Q: What does r²SCAN+rVV10 give for GaTeH (P-1, No. 2) (remark: without LO-TO splitting)?
A: The maximum zone-center phonon frequency (no LO-TO splitting) is 4362 cm⁻¹.

Q: What does r²SCAN give for YFrO₂ (P6₃/mmc, No. 194)?
A: The softest optical mode frequency at q = 0 (negative if unstable) is 33.54 cm⁻¹, the mean electronic dielectric constant ε_∞ is 4.029, the directionally averaged long-wavelength refractive index is 2.007 and the Δn (n_e − n_o) is -0.063.